First-principles data

formula	space group	system	method	remark	photon energy at which absorption reaches 1 per μm with spin-orbit coupling [eV]
AuO3Sr2	C2/m, no. 12	gap: HSE06, wavelength: 589, thickness: 500	r2SCAN with spin-orbit coupling, by independent particles and with the shift to HSE06's gap, where absorption reaches 1 per μm	by direct transitions alone, 0.10 eV above the indirect gap	2.34